First-principles data

Within HSE06 hybrid DFT, a MgScZr₂(110) slab [P4mm] (6.7 Å film) (remark: doubtful: it includes the strain energy of another functional's geometry) is found to have a γ_surf of 1.38 J/m^2.

Tantalum-site hafnium in TaMn₂Ge [P4/mmm] (1 in 8) was studied in r2SCAN meta-GGA (remark: doubtful: the average over energy may be far from the value at the Fermi level itself, and can even change the other way), where its near-EF spin polarization equals -71.90 %.

Indium-site mercury in YSc₂InN₄ [Imma] (1 in 4) was studied in DFT (PBEsol) (remark: doubtful: the moment doesn't fit the electron count, so bands are partly filled on this k-mesh), where its net spin magnetic moment per cell equals 0.883 μB and its largest on-site spin moment equals 0.095 μB.

A (112̄0) thin film of Ca₂SF₂ (about 10 Å thick (on the ordered crystal's own axes)) was studied in WC, where its electron affinity χ equals 1.45 eV.

a V₈Mo(101) slab [I4/mmm] (11.3 Å film) was studied in DFT (PBEsol), where its electronic density of states near the Fermi level (within about 0.2 eV) equals 1.343 states/eV per atom.

Within DFT-LDA, SrIrCoSi₂ [I4̄m2] is found to have an electronic density of states near the Fermi level (within about 0.4 eV) of 0.443 states/eV per atom.

Within r2SCAN meta-GGA, a Ti₂ZnGe₃(010) slab [Amm2] (5.5 Å film) is found to have a nearest-neighbor distance averaged over all atoms of 2.586 Å and a minimum interatomic distance of 2.527 Å.

Within WC, a (10-10) film of Cs2CaCdI6 (about 7 Å thick, with Br for the outermost I) is found to have an electron affinity χ of 2.63 eV.

Within r2SCAN meta-GGA, NaGaAs [C2/m] is found to have a cell volume per atom of 23.2 Å^3/atom.

a TiNbMo₄Ru₂(101̄0) slab [R3̄m] (3.8 Å film) was studied in HSE06 hybrid DFT, where its E_vac − EF equals 3.87 eV.

a ScGe₂(001) slab [Cmcm] (7.6 Å film) was studied in HSE06 hybrid DFT, where its E_vac − EF equals 4.17 eV.

RaPtBr₆ [R3̄m] was studied in r2SCAN meta-GGA, where its harmonic average of the effective mass of holes over crystal directions equals 1.313 m_0.